Computed values

Q: What does r2SCAN+rVV10 with PBEsol's Born charges and ε∞ give for perovskite CaTiO3 with 4 Nd for Ca and 4 Al for Ti in 8 formula units (one quasi-random cell, stress-free, space group P1, pseudocubic axes a ≤ b ≤ c, single domain at 0 K and fixed strain) (remark: this method missed its lab check; the perovskite cell's tilts and polarity may come from its cation order; the cell is polar, so this may be a frozen ferroelectric's response; r2SCAN+rVV10 overestimates undoped CaTiO3's permittivity)?
A: The lowest principal static permittivity is 32.1, the middle principal static permittivity is 40.9 and the highest principal static permittivity is 42.4.

Task: estimate the r2SCAN+rVV10 with PBEsol's Born charges and ε∞ result for a rocksalt MgO/BeO (111) superlattice (4 and 2 cation planes in turn, stress-free, space group P21/m, pseudocubic axes a ≤ b ≤ c, single domain at 0 K and fixed strain) (remark: not checked against measurements; r2SCAN+rVV10 misses the rise in permittivity seen in real (Be,Mg)O films).
Answer: lowest principal static permittivity 7.44, middle principal static permittivity 8.57 and highest principal static permittivity 11.1

Q: What does DFT (LDA) give for Sr-site co-substituted SrHfO₃ perovskite (1 La + 1 Na, 8-f.u. cell) (lowest arrangement found, stress-free, space group Pm, pseudocubic axes a ≤ b ≤ c, single domain at 0 K and fixed strain) (remark: the same calculation in r2SCAN+rVV10 missed its lab check)?
A: The lowest principal static permittivity is 25.5, the middle principal static permittivity is 27.8 and the highest principal static permittivity is 31.5.

Q: What does r2SCAN+rVV10 with PBEsol's Born charges and ε∞ give for perovskite CaTiO3 with 1 Na for Ca and 1 F for O in 8 formula units (lowest arrangement found, stress-free, space group Pm, pseudocubic axes a ≤ b ≤ c, single domain at 0 K and fixed strain) (remark: this method missed its lab check; the perovskite cell's tilts and polarity may come from its cation order; functionals disagree over twofold along one direction; the cell is polar, so this may be a frozen ferroelectric's response; its force constants are noisier than usual; r2SCAN+rVV10 overestimates undoped CaTiO3's permittivity)?
A: The lowest principal static permittivity is 66.5, the middle principal static permittivity is 204 and the highest principal static permittivity is 222.

Q: What does r2SCAN+rVV10 with PBEsol's Born charges and ε∞ give for perovskite-type BaZrO₃ in which silicon replaces 1 of the zirconium atoms in 8 formula units (stress-free, space group Cm, pseudocubic axes a ≤ b ≤ c, single domain at 0 K and fixed strain) (remark: this method missed its lab check; functionals disagree over twofold along one direction; functionals disagree on how polar it is; the cell is polar, so this may be a frozen ferroelectric's response; its symmetry isn't settled)?
A: The lowest principal static permittivity is 45.9, the middle principal static permittivity is 46.0 and the highest principal static permittivity is 51.1.

Task: estimate the r2SCAN+rVV10 with PBEsol's Born charges and ε∞ result for (Sc + P)-doped rutile TiO₂ (16-f.u. cell, Ti sites substituted with 1 Sc and 1 P) (lowest arrangement found, stress-free, space group Fmm2, the ideal rutile cell's axes a ≤ b, single domain at 0 K and fixed strain) (remark: this method missed its lab check; a very soft mode makes the permittivity uncertain along one axis; functionals disagree on whether it's polar; the cell is polar, so this may be a frozen ferroelectric's response; undoped rutile TiO2 comes out much too soft).
Answer: lowest principal static permittivity 128, middle principal static permittivity 328 and highest principal static permittivity 610

Q: What does r2SCAN+rVV10 with PBEsol's Born charges and ε∞ give for Ca-site co-substituted CaTiO₃ perovskite (1 La + 1 Na, 8-f.u. cell) (lowest arrangement found, stress-free, space group Pm, pseudocubic axes a ≤ b ≤ c, single domain at 0 K and fixed strain) (remark: this method missed its lab check; the perovskite cell's tilts and polarity may come from its cation order; the cell is polar, so this may be a frozen ferroelectric's response; its force constants are noisier than usual; r2SCAN+rVV10 overestimates undoped CaTiO3's permittivity)?
A: The lowest principal static permittivity is 90.0, the middle principal static permittivity is 158 and the highest principal static permittivity is 296.

Q: What does DFT-PBEsol give for (Pb + Ta)-doped rutile TiO₂ (16-f.u. cell, Ti sites substituted with 1 Pb and 2 Ta) (lowest arrangement found, stress-free, space group P1, the ideal rutile cell's axes a ≤ b, single domain at 0 K and fixed strain) (remark: the same calculation in r2SCAN+rVV10 missed its lab check; the rutile cell can't hold a distortion that may lower it; the cell is polar, so this may be a frozen ferroelectric's response; the gap is narrow, which makes responses unsure; undoped rutile TiO2 comes out much too soft)?
A: The lowest principal static permittivity is 60.6, the middle principal static permittivity is 253 and the highest principal static permittivity is 392.

Q: What does DFT (LDA) give for a coherent, periodic (001) multilayer of perovskite-phase SrTiO₃ and CaTiO₃ (1 and 3 cation planes in turn, stress-free, space group Pmc21, pseudocubic axes a ≤ b, single domain at 0 K and fixed strain) (remark: the same calculation in r2SCAN+rVV10 missed its lab check; functionals disagree over twofold along one direction; the cell is polar, so this may be a frozen ferroelectric's response; omits the quantum motion that keeps real SrTiO3 non-polar)?
A: The lowest principal static permittivity is 199, the middle principal static permittivity is 211 and the highest principal static permittivity is 340.